compound  symmetry  case  functional  remark  result
SiC  P63mc  4H polytype, in compression along [0001], other stresses relaxed  DFT-PBEsol  the structure may change to another form before the highest stress  true stress in compression at 20% strain 84.9 GPa; true stress in compression at 22% strain 84.6 GPa
TaN  #187  WC-type structure, in compression along [2-1-10], other stresses relaxed  DFT (r2SCAN)  past the first instability in r2SCAN  true stress in compression at 22% strain 283.4 GPa; true stress in compression at 22.8% strain 296.6 GPa; true stress in compression at 23.4% strain 294.7 GPa; true stress in compression at 24% strain 279.1 GPa; true stress in compression at 26% strain 273.2 GPa
SiO2  #152  α-quartz structure, in compression along [0001], other stresses relaxed  DFT (r2SCAN)  past the first instability in r2SCAN  true stress in compression at 14% strain 14.5 GPa; true stress in compression at 16% strain 15.6 GPa; true stress in compression at 18% strain 16.1 GPa; true stress in compression at 19% strain 16.2 GPa; true stress in compression at 20% strain 16.1 GPa; true stress in compression at 22% strain 16.1 GPa
Al  #225  in compression along [111], other stresses relaxed  RPBE  -  true stress in compression at 12% strain 12.2 GPa; true stress in compression at 13% strain 12.7 GPa